When a (110)-oriented SnNiCoZr surface (space group F-43m, no. 216) (11.0 Å thin film) is calculated with DFT-r2SCAN, the DOS within ~0.2 eV of EF is 0.744 states/eV per atom. When GaFe5V4 (space group P4/mmm, no. 123) is calculated with DFT (LDA) (remark: doubtful: it includes the strain energy of another functional's geometry), the ΔHf is -0.25 eV/atom. We ran DFT-PBEsol on a (110)-oriented InPu surface (space group P4/mmm, no. 123) (13.2 Å thin film) and found that its avg. NN distance rNN is 3.084 Å, its geometric slab thickness excluding atomic radii is 11.06 Å and its shortest interatomic contact is 3.029 Å. When a neutral Ba vacancy (V_Ba) (site 2 of 2) in Ba6S5Te (space group C2/m, no. 12) (periodic cell with 36 atoms) is calculated with DFT-r2SCAN, the calculated largest gap near EF is 2.293 eV and the calculated energy gap between occupied and unoccupied states is 0.000 eV.